First-principles data

With r2SCAN+rVV10, we obtain for GdIn17SnSe8S9 in P3m1 a density ρ of 4.66 g/cm^3, a ΔE vs. competing phases of 190 meV per atom and a cohesive energy E_c of 3.40 eV/atom.
Calculations on La5RhTe4 in P-42m with r2SCAN+rVV10 yield a density ρ of 6.67 g/cm^3, a ΔE vs. competing phases of 40 meV per atom, a cohesive energy E_c of 5.29 eV/atom and a DOS at the Fermi level of 0.60 per eV per atom.
Calculations on Hf18Si19 in P-4m2 with r2SCAN yield a density ρ of 9.90 g/cm^3, a ΔE vs. competing phases of 43 meV per atom, a cohesive energy E_c of 6.28 eV/atom and a DOS at the Fermi level of 0.23 per eV per atom.
Calculations on Ta4Pb in P4/nmm with r2SCAN yield a density ρ of 14.96 g/cm^3, a cohesive energy E_c of 6.81 eV/atom and a DOS at the Fermi level of 1.005 per eV per atom.
With MS2, we obtain for Rb2Si4O9 in P-1 a density ρ of 2.83 g/cm^3. In the lab, Rb2Si4O9 (amorphous) shows a density of 2.862 g/cm³.
With r2SCAN, we obtain for K3Sr2Ca2Bi3F20 in I41/amd a density ρ of 4.89 g/cm^3, a ΔE vs. competing phases of 25 meV per atom and a cohesive energy E_c of 4.51 eV/atom.
Calculations on Er2SiO5 in C2/c with r2SCAN yield a density ρ of 7.54 g/cm^3 and a ΔE vs. competing phases of 51 meV per atom. Experimentally, it has a density of 6.8 g/cm³.
With r2SCAN, we obtain for CaMg3Ni2H8 in P21 a density ρ of 2.78 g/cm^3 and a cohesive energy E_c of 2.89 eV/atom.
Calculations on Ti4Ga2C3 in R-3m with r2SCAN yield a density ρ of 5.30 g/cm^3, a cohesive energy E_c of 6.07 eV/atom and a DOS at the Fermi level of 0.366 per eV per atom.
Calculations on Au2SiS3 in Fmmm with r2SCAN+rVV10 yield a density ρ of 5.06 g/cm^3, a ΔE vs. competing phases of 55 meV per atom and a cohesive energy E_c of 3.96 eV/atom.
With HSE06, we obtain for Gd8AgGa7O24 in P-1 a density ρ of 8.09 g/cm^3 and a ΔE vs. competing phases of 83 meV per atom.
Calculations on Li3GeSe3 in R-3 with r2SCAN+rVV10 yield a density ρ of 3.21 g/cm^3, a ΔE vs. competing phases of 97 meV per atom and a cohesive energy E_c of 3.38 eV/atom.
With r2SCAN, we obtain for Hf8Ga3Ge11BiTe in Amm2 a density ρ of 10.30 g/cm^3, a ΔE vs. competing phases of 35 meV per atom, a cohesive energy E_c of 4.94 eV/atom and a DOS at the Fermi level of 0.25 per eV per atom.
With r2SCAN+rVV10, we obtain for Cs2TlBiS3 in P-1 a density ρ of 5.14 g/cm^3, a ΔE vs. competing phases of 63 meV per atom and a cohesive energy E_c of 3.12 eV/atom.
With r2SCAN, we obtain for Mg5Ag9 in P4/mmm a density ρ of 7.31 g/cm^3, a ΔE vs. competing phases of 15 meV per atom, a cohesive energy E_c of 2.61 eV/atom and a DOS at the Fermi level of 0.30 per eV per atom.
Calculations on Y3Ge5 in Fdd2 with r2SCAN yield a density ρ of 6.08 g/cm^3, a ΔE vs. competing phases of 0 meV per atom, a cohesive energy E_c of 4.74 eV/atom and a DOS at the Fermi level of 0.35 per eV per atom.
With r2SCAN+rVV10, we obtain for Li2MgAl4Te8 in C2 a density ρ of 4.18 g/cm^3, a ΔE vs. competing phases of 14 meV per atom and a cohesive energy E_c of 3.42 eV/atom.
With r2SCAN+rVV10, we obtain for CuGaTeS in I212121 a density ρ of 5.42 g/cm^3, a ΔE vs. competing phases of 65 meV per atom and a cohesive energy E_c of 3.62 eV/atom.
With r2SCAN, we obtain for ThAuIn in F-43m a density ρ of 11.02 g/cm^3, a ΔE vs. competing phases of -73 meV per atom and a cohesive energy E_c of 4.65 eV/atom.
With vdW-DF3-opt2, we obtain for RbPb2I4Br in C2/m a density ρ of 6.08 g/cm^3 and a ΔE vs. competing phases of 15 meV per atom.
Calculations on NaNb4C3As2 in R-3m with r2SCAN yield a density ρ of 6.66 g/cm^3, a ΔE vs. competing phases of 79 meV per atom, a cohesive energy E_c of 6.13 eV/atom and a DOS at the Fermi level of 0.40 per eV per atom.
Calculations on Li4CdZnIn4Se4S6 in P21/m with r2SCAN yield a density ρ of 4.03 g/cm^3, a ΔE vs. competing phases of 40 meV per atom and a cohesive energy E_c of 3.33 eV/atom.
Calculations on Hf2ZrN4 in Cmcm with r2SCAN yield a density ρ of 9.99 g/cm^3, a ΔE vs. competing phases of -5 meV per atom and a cohesive energy E_c of 7.22 eV/atom.
With r2SCAN+rVV10, we obtain for GaGeSe in R-3m a density ρ of 5.09 g/cm^3 and a cohesive energy E_c of 3.71 eV/atom.
Calculations on ScZrMnAl3 in P-3m1 with r2SCAN yield a density ρ of 4.27 g/cm^3, a ΔE vs. competing phases of 1 meV per atom, a cohesive energy E_c of 4.48 eV/atom and a DOS at the Fermi level of 0.39 per eV per atom.
Calculations on KLaTeSe in R3m with r2SCAN+rVV10 yield a density ρ of 4.57 g/cm^3, a ΔE vs. competing phases of 11 meV per atom and a cohesive energy E_c of 4.50 eV/atom.
Calculations on MgRhGa2 in Fm-3m with r2SCAN yield a density ρ of 7.42 g/cm^3, a ΔE vs. competing phases of 205 meV per atom, a cohesive energy E_c of 3.57 eV/atom and a DOS at the Fermi level of 0.27 per eV per atom.
With r2SCAN+rVV10, we obtain for SnS in P213 (spin-restricted) a density ρ of 4.70 g/cm^3 and a cohesive energy E_c of 3.74 eV/atom. When SnS (Pnma) is measured, the cohesive energy is 682 kJ/mol (heats of formation). When SnS (herzenbergite, GeS type, Pnma) is measured, the density is 5.197 g/cm³ (298 K, X-ray diffraction).
Calculations on NiCu2Au5 in Pbam with r2SCAN yield a density ρ of 16.00 g/cm^3, a ΔE vs. competing phases of 38 meV per atom, a cohesive energy E_c of 3.69 eV/atom and a DOS at the Fermi level of 0.36 per eV per atom.
Calculations on HfTaSnB3 in Cmcm with r2SCAN yield a density ρ of 10.85 g/cm^3, a ΔE vs. competing phases of 182 meV per atom, a cohesive energy E_c of 6.67 eV/atom and a DOS at the Fermi level of 0.22 per eV per atom.
With r2SCAN, we obtain for Cs2HgRu(CN)6 in Fm-3m a density ρ of 3.54 g/cm^3, a ΔE vs. competing phases of 135 meV per atom and a cohesive energy E_c of 5.21 eV/atom.
With r2SCAN+rVV10, we obtain for In3Se4S in Cm a density ρ of 5.56 g/cm^3, a ΔE vs. competing phases of 103 meV per atom, a cohesive energy E_c of 3.28 eV/atom and a DOS at the Fermi level of 0.37 per eV per atom.